Simulation summary

r2SCAN meta-GGA gives the (10-10) surface of Fe6Si2B (P-62m, hexagonal) a surface energy of 2.26 J/m². r2SCAN+rVV10 predicts that the (100) surface of Ba3In2P4 (C2/c, monoclinic) has a surface energy of 0.62 J/m².